AM05 gives TaNbO$_{5}$ (#26) (remark: doubtful) a directionally averaged hole effective mass (harmonic mean) of 4.870 m_0.